Computed values

Rh6ZrY5 in Immm by r2SCAN => ε″ (interband, 3 eV) 9.6, ε″ (interband, 5 eV) 8.9
Cs3Te2S in P-62m by r²SCAN+rVV10 => in-plane (ab) electron effective mass 3.6 m0, effective mass of electrons along the crystallographic c axis 0.11 m0
ScCs5O4 in Pmmn by r²SCAN+rVV10 => cell volume per atom 26.6 Å3/atom
Ag2SiTe3 in Imm2 by r²SCAN+rVV10 => reflectance at 450 nm 32 %, reflectance at 550 nm 33 %, reflectance at 633 nm 30 %, reflectance at 650 nm 30 %
Mn3Ti3Sn2O16 in Cm by r²SCAN+U => largest sphere-integrated spin magnetisation 2.64 μ_B
Heusler InZrNi2 by r2SCAN => average net Bader charge per Ni atom -0.77 e, average net Bader charge per Zr atom 1.52 e, average net Bader charge per In atom 0.02 e
Zn9PdMn2 in C2/m by r2SCAN => plasma frequency 4.56 eV, rms band velocity at the Fermi level 5.55 ×10⁵ m/s, ρλ 14.1 ×10⁻¹⁶ Ω m², lowest plasma frequency ω_p 3.46 eV, largest intraband plasma frequency 5.51 eV, product of resistivity and electron mean free path along the most favourable axis 9.96 ×10⁻¹⁶ Ω m²
Pd3Ag4 in C2/m by r2SCAN => ε″ (interband, 0.5 eV) 40, ε″ (interband, 0.75 eV) 27, ε″ (interband, 1 eV) 24, ε″ (interband, 1.25 eV) 20, ε″ (interband, 1.5 eV) 19, ε″ (interband, 2 eV) 15
Be13Ho in Fm-3c by r2SCAN => ε″ (interband, 0.5 eV) 56, ε″ (interband, 0.75 eV) 19, ε″ (interband, 1 eV) 14, ε″ (interband, 1.25 eV) 14, ε″ (interband, 1.5 eV) 14, ε″ (interband, 2 eV) 17
Zn3Au2Ag in Cmmm by r2SCAN => formation energy per atom -0.17 eV per atom
Ir2Ca5 in C2/c by r2SCAN => Fermi-level density of states 0.39 per eV per atom
In2TeS4 in I4/m by r²SCAN+rVV10 shifted to the HSE06 gap => calculated excess of the optical onset over the energy gap 0.43 eV, direct absorption edge (α = 10 μm⁻¹) 2.95 eV, direct absorption coefficient at 589 nm 0.00 per μm, ideal solar cell efficiency η (thickness L = 0.5 μm, direct absorption) 6.2 %
CaMg2Co9 in R-3m by r2SCAN => cell volume per atom 13.6 Å3/atom
FeSbF4 in C2/m by r²SCAN+U => formation energy per atom -2.10 eV per atom
BaAu2GaAl in P4/nmm by r2SCAN => reflectance at 450 nm 64 %, reflectance at 550 nm 70 %, reflectance at 633 nm 73 %, reflectance at 650 nm 72 %
CdCl2·2H2O in C2/m by r²SCAN+rVV10 => cell volume per atom 13.6 Å3/atom
FeSmB4 in Pbam by r2SCAN => ε″ (interband, 0.5 eV) 22, ε″ (interband, 0.75 eV) 38, ε″ (interband, 1 eV) 28, ε″ (interband, 1.25 eV) 24, ε″ (interband, 1.5 eV) 20, ε″ (interband, 2 eV) 16
Pt2Pd3Fe in P2_1/m by r2SCAN => cell volume per atom 14.7 Å3/atom
Cr6YP4 in P-6m2 by r2SCAN => cell volume per atom 14.4 Å3/atom
GaZn2La3 in Cmmm by r2SCAN => plasma frequency 3.51 eV, rms band velocity at the Fermi level 3.29 ×10⁵ m/s, ρλ 16.0 ×10⁻¹⁶ Ω m², lowest plasma frequency ω_p 3.09 eV, largest intraband plasma frequency 3.75 eV, product of resistivity and electron mean free path along the most favourable axis 13.6 ×10⁻¹⁶ Ω m²
RhAsSe in Pca2_1 by r2SCAN => As–Se nearest-neighbor distance 2.43 angstrom, Rh–As nearest-neighbor distance 2.45 angstrom
Ag5NaBr8 in I-4 by r²SCAN+rVV10 => ε″ (interband, 0.5 eV) 14, ε″ (interband, 0.75 eV) 6.8, ε″ (interband, 1 eV) 3.9, ε″ (interband, 1.25 eV) 3.7, ε″ (interband, 1.5 eV) 2.2, ε″ (interband, 2 eV) 0.62
PtNi2CoSc4 in R-3m by r2SCAN => abs(m_spin) on Co (SOC) 1.43 μ_B, abs(m_spin) on Ni (SOC) 0.50 μ_B
AlRb2CsS3 in C2/m by r²SCAN+rVV10 => Al–S nearest-neighbor distance 2.23 angstrom, Rb–S nearest-neighbor distance 3.25 angstrom, Cs–S nearest-neighbor distance 3.40 angstrom